Simulation summary

EAM (force field) run on B2 WMo, (001) biaxial strain, ε = +0.75% finished: volume = 16.0 Å³ per atom
PBE+D3(BJ) run on As2P5I3 in Cm, at 2 GPa finished: volume = 23.3 Å³ per atom